Calculated properties

| crystal | symmetry | case | theory | remark | result |
|---|---|---|---|---|---|
| Ag3SbS4 | I-42m | - | DFT-r2SCAN | - | dimensionless Fröhlich coupling strength for electrons 0.227; electron polaron binding energy 5.8 meV; polaron-renormalized electron effective mass 0.12 m₀; hole Fröhlich coupling constant 0.534; hole polaron binding energy 14 meV; average energy of the polar longitudinal-optic modes 25 meV |
| NbO2 | P21/c | - | DFT-r2SCAN | - | square root of the per-axis mean-square displacement (MSD) of Nb at 0 K 0.031 Å; square root of the per-axis mean-square displacement (MSD) of O at 0 K 0.056 Å |
| Y2AgIn | Fm-3m | - | DFT-r2SCAN | - | resistivity ρ at 300 K 57.0 μΩ·cm |
| Cd3BeO4 | Pmn21 | holes | HSE06 with spin–orbit coupling | - | maximum PF/τ at 300 K 13 ×10¹⁰ W/(m K² s); maximum PF/τ at 600 K 30 ×10¹⁰ W/(m K² s); maximum PF/τ at 900 K 38 ×10¹⁰ W/(m K² s) |
| V3S | I-42m | - | DFT-r2SCAN | - | square root of the per-axis mean-square displacement (MSD) of V at 298 K 0.064 Å; square root of the per-axis mean-square displacement (MSD) of S at 298 K 0.069 Å |
| LiErO2 | P21/c | - | DFT-r2SCAN | - | average on-site IFC (Li) 68 N/m; average on-site IFC (Er) 284 N/m; average on-site IFC (O) 171 N/m |
| RhO2 | P42/mnm | - | DFT-r2SCAN | - | ∂Pa/∂T at constant strain at 300 K 2.8 MPa/K; thermal pressure coefficient along the b axis at 300 K 2.8 MPa/K; thermal pressure coefficient along the c axis at 300 K 3.1 MPa/K |
| SrLaCoO4 | I4mm | - | r2SCAN and r2SCAN+U | signs depend on the cell's orientation | electrooptic constant r13 7.10 pm/V; electrooptic constant r51 2.89 pm/V; electrooptic constant r33 1.05 pm/V |